## wurtzite-derived beryllium silicon nitride, hole transport
PBEsol on HSE06 bands results
remark: Along at least one direction, the mobility isn't converged
effective density of states (300 K): 8.2 ×10¹⁹ per cm³
model-predicted Seebeck coefficient α at a doping level of 1e18 cm⁻³ and T = 300 K: 570 μV K⁻¹
modeled (S²σ)_max at 300 K: 41 μW/(cm K²)
ion-clamped dielectric constant: 4.10
static dielectric constant: 8.3
phonon cutoff energy: 137 meV

## digallium pentatelluride (Ga2Te5) [I4/m, no. 87], electron carriers
PBEsol on HSE06 bands + spin-orbit coupling results
remark: The mobility isn't shown to be converged with the carriers' mesh of wavevectors
effective density of states (300 K): 1.2 ×10¹⁹ per cm³
model-predicted Seebeck coefficient α at a doping level of 1e18 cm⁻³ and T = 300 K: -380 μV K⁻¹
modeled (S²σ)_max at 300 K: 17 μW/(cm K²)
ion-clamped dielectric constant: 12.9
static dielectric constant: 21.3
phonon cutoff energy: 29 meV

## Al2InN3 [Cmc21, no. 36], hole transport
PBEsol on HSE06 bands + spin-orbit coupling results
remark: Along at least one direction, the mobility isn't converged
effective density of states (300 K): 7.5 ×10¹⁹ per cm³
model-predicted Seebeck coefficient α at a doping level of 1e18 cm⁻³ and T = 300 K: 590 μV K⁻¹
modeled (S²σ)_max at 300 K: 16 μW/(cm K²)
ion-clamped dielectric constant: 4.80
static dielectric constant: 9.5
phonon cutoff energy: 105 meV

## β-gallium sesquioxide [C2/m, no. 12], hole transport
PBEsol on HSE06 bands results
remark: Along at least one direction, the mobility isn't converged; At their thermal speed the carriers would travel less than 0.5 nm between collisions, so transport in bands, which the calculation assumes, doesn't hold
effective density of states (300 K): 60 ×10¹⁹ per cm³
model-predicted Seebeck coefficient α at a doping level of 1e18 cm⁻³ and T = 300 K: 700 μV K⁻¹
modeled (S²σ)_max at 300 K: 4.3 μW/(cm K²)
ion-clamped dielectric constant: 3.60
static dielectric constant: 11.4
phonon cutoff energy: 98 meV

## 1T-hafnium(IV) sulfide [P-3m1, no. 164], hole transport
PBEsol on HSE06 bands + spin-orbit coupling results
remark: The mobility isn't shown to be converged with the carriers' mesh of wavevectors; The power factor isn't converged with the carriers' mesh of wavevectors
effective density of states (300 K): 12 ×10¹⁹ per cm³
model-predicted Seebeck coefficient α at a doping level of 1e18 cm⁻³ and T = 300 K: 550 μV K⁻¹
modeled (S²σ)_max at 300 K: 6.9 μW/(cm K²)
ion-clamped dielectric constant: 7.50
static dielectric constant: 31.1
phonon cutoff energy: 40 meV